Calculated properties

HSE06 (partly with r2SCAN force constants) + T-matrix and Boltzmann transport predicts that an I-on-C substitution in 4H-CSi (space group #186) (4H polytype, hexagonal (h) C site, charge +3, no free-carrier scattering, averaged over directions) (remark: the same calculation in r2SCAN missed its lab check on dopants that give free carriers; the defect's scattering is probably a little low; from a small supercell, whose images affect the defect strongly) has a defect concentration for a 10% reduction in lattice thermal conductivity at 300 K of 9.2e+17 per cm³ and a defect concentration for a 50% reduction in lattice thermal conductivity at 300 K of 2.8e+19 per cm³.

r2SCAN on r2SCAN+rVV10 geometries gives a C atom (bonded to H, 2 C and Pt, and to Ti of the surface) of intact adsorbed Pt(MeCp)Me3 on pristine C54 TiSi2(001) (coverage 0.64 per nm²) (remark: the thin slab distorts; the surface is metastable, as it has a lower form; partly dissociated, with a bond stretched by over 18%; at best metastable, as a reacted form is lower) a Bader effective charge of carbon in the ground state of -0.18 e, a net Bader charge of the core-ionized carbon atom, core-hole charge included of -1.17 e and an adsorbate's uptake of Bader electrons in response to core ionisation (overstates the charge transfer) of 0.81.

r2SCAN ΔSCF on r2SCAN+rVV10 geometries predicts that a surface O atom (bonded to 3 Hf, and to Si of the adsorbate; 1.0 Å below the adsorbate-free surface's top heavy atom) beside intact adsorbed Si(nPr)(OMe)3 on hydroxylated monoclinic HfO2(-111) surface (2.3 terminal OH/nm², 2.3 bridging OH/nm²) (coverage 0.76 per nm²) (remark: its lab check passed, but had no case like this) has an O 1s core-level binding energy (CLBE, from the surface's pre-adsorption vacuum level, aligned to one measured peak) of 535.95 eV, an O 1s binding energy shift relative to the substrate peak of 0.74 eV, an initial-state component of the O 1s binding energy shift with respect to the substrate line of 0.33 eV and a final-state contribution to the O 1s core-level shift relative to the substrate peak of 0.41 eV.

ωB97X-D3(BJ) predicts that gaseous TaCl4(NEtMe)⁻ (doublet, anion of: tetrachloro(ethylmethylamido)tantalum) has a net atomic charge of tantalum in the Hirshfeld scheme of 0.47 e, a lowest net atomic charge on Cl from Hirshfeld population analysis of -0.33 e, a maximum Cl partial atomic charge (Hirshfeld) of -0.28 e, a sum of Hirshfeld atomic charges over the ethylmethylamido ligand of -0.25 e, a Hirshfeld spin population on the Ta atom of 0.79 and a minimum Hirshfeld spin population on any Cl atom of 0.01.